Simulation summary

dicesium uranyl tetrachloride in #12 (biaxially strained by +1.5% in the (001) plane) was studied in HSE06 hybrid DFT (remark: doubtful), where its effective mass of electrons equals 7.86 m0.

Within DFT (PBEsol), Sc3RuIr2In3 in P-62m is found to have a formation energy from the elements of -0.58 eV/atom.